Computed values

## SnPt$_{3}$S$_{8}$ in P$\bar{3}$m1, same cell size and shape as SnPt$_{3}$Se$_{8}$
HSE06+D3(BJ) results
calculated smallest direct gap: 1.533 eV

## ordered In$_{0.25}$Al$_{0.75}$Te in P6$_{3}$mc
MACE-MPA-0+D3(BJ) (machine-learned potential) results
remark: without LO-TO splitting
highest zone-center phonon frequency: 374 cm-1